{"compound": "MoHfO4", "space_group": "Cmmm", "system": "at 8 GPa", "method": "r2SCAN", "magnetic moment per atom [μB per atom]": 0.33}
{"compound": "MoVS4", "space_group": "P-6m2", "system": "+1% biaxial strain in the (0001) plane", "method": "PBEsol", "magnetic moment per atom [μB per atom]": 0.10}
{"compound": "WFe", "space_group": "Cmmm", "system": "-1.2% biaxial strain in the (001) plane", "method": "r2SCAN", "magnetic moment per atom [μB per atom]": 0.00}
{"compound": "Fe4CoNi3", "space_group": "I4/mmm", "system": "+3% uniaxial strain along [001]", "method": "r2SCAN", "magnetic moment per atom [μB per atom]": 1.81}
{"compound": "B2 TiAu", "space_group": "Pm-3m", "method": "PBE", "magnetic moment per atom [μB per atom]": 0.46}
{"compound": "CrHf4NbN6", "space_group": "P-3m1", "method": "HSEsol", "magnetic moment per atom [μB per atom]": 0.19}
{"compound": "Mn2ZrSnO6", "space_group": "R3", "method": "LDA", "magnetic moment per atom [μB per atom]": 0.00}
{"compound": "Zn3NiBr8", "system": "sheet", "method": "PBEsol", "magnetic moment per atom [μB per atom]": 0.17}
{"compound": "Li2Ni3TeO8", "space_group": "R-3m", "method": "r2SCAN", "magnetic moment per atom [μB per atom]": 0.29}
{"compound": "alpha-Fe", "method": "r2SCAN", "magnetic moment per atom [μB per atom]": 2.62, "expt.": "saturation moment per atom 2.22 μB (bulk)"}
{"compound": "MgMn6Sn6", "space_group": "P6/mmm", "system": "-0.5% biaxial strain in the (0001) plane", "method": "PBEsol", "magnetic moment per atom [μB per atom]": 1.02}
{"compound": "O3-type NaRuO2", "system": "-3% uniaxial strain along [0001]", "method": "PBE", "magnetic moment per atom [μB per atom]": 0.25}
{"compound": "CdCr2As2O10", "space_group": "Fddd", "method": "PBE+U", "magnetic moment per atom [μB per atom]": 0.27}
{"compound": "CaNb5VO16", "space_group": "Amm2", "method": "r2SCAN", "magnetic moment per atom [μB per atom]": 0.00}
{"compound": "hexagonal MnFeP", "method": "PBEsol", "magnetic moment per atom [μB per atom]": 1.34}
{"compound": "rocksalt NiO", "method": "PBE", "remark": "not the ground state; doubtful", "magnetic moment per atom [μB per atom]": 0.89}